First-principles data

PBE0-D3(BJ)//ωB97X-D3(BJ) gives gaseous Re(NH2) (name: amidorhenium) (remark: not checked against measurements; includes a large, rough spin-orbit shift; a structure keeps a stray imaginary mode) a vertical photodetachment energy of the anion of 0.74 eV. ωB97M-V//ωB97X-D3(BJ) predicts that gaseous SH(OEt) (name: ethoxohydridosulfur) (remark: not checked against measurements; spin-contaminated) has a vertical photodetachment energy of the anion of 2.35 eV. PBE0-D3(BJ)//ωB97X-D3(BJ) predicts that gaseous FeCl2(CO)3 (name: tricarbonyldichloroiron) (remark: not checked against measurements) has a vertical photodetachment energy of the anion of 3.64 eV. PBE0-D3(BJ)//ωB97X-D3(BJ) predicts that gaseous TiH2F (name: fluorodihydridotitanium) (remark: not checked against measurements; an electronic state is unsure) has a vertical photodetachment energy of the anion of 1.42 eV. PBE0-D3(BJ)//ωB97X-D3(BJ) predicts that gaseous Co(C2Me2)(CO)(NO) (name: (2-butyne)(carbonyl)(nitrosyl)cobalt) (remark: not checked against measurements; not a one-electron transition, so may not be a spectrum's first strong band) has a vertical photodetachment energy of the anion of 1.43 eV. CCSD(T)//ωB97X-D3(BJ) predicts that gaseous BCl2(NEtMe) (name: dichloro(ethylmethylamino)borane) (remark: not checked against measurements; the ion is at best metastable) has a vertical photodetachment energy of the anion of 0.61 eV. r2SCAN-D4//ωB97X-D3(BJ) predicts that gaseous ReH3 (name: rhenium trihydride) (remark: not checked against measurements; the ion may have a lower form) has a vertical photodetachment energy of the anion of 1.18 eV. B2GP-PLYP-D3(BJ)//ωB97X-D3(BJ) gives gaseous ZnEt2(PMe3) (name: diethyl(trimethylphosphine)zinc) (remark: not checked against measurements; the ion is at best metastable) a VDE of the anion (dissociated into weakly bound fragments) of 0.26 eV.